Simulation summary

HSE06+D3 gives AlGeSe (space group R-3m) a V/N of 23.2 Å^3/atom.